Simulation summary

Formula; Space group; System; Functional; Remark; Formation energy [eV]
In4Bi3; R-3, #148; V_In⁰ (site 2 of 3), 28-atom cell, In-rich; DFT-HSE06; doubtful: it includes the strain energy of another functional's geometry; 0.08